Calculated properties

## clean Si(100)-p(2×2) buckled-dimer surface after addition of 3.4 HF per nm², recoil ejection of SiF from the surface, SiF with 3 Si-Si bonds to the surface given a translational kick straight out along the normal, its Si starting 1.51 Å under the highest atom, in a 1.18 nm² cell at 0 K
DFT-r2SCAN results
mean length of its Si-Si bonds to the surface (before the kick): 2.37 Å
Si-F bond length within the group (before the kick): 1.62 Å
total QTAIM charge of the group prior to recoil: -0.08 e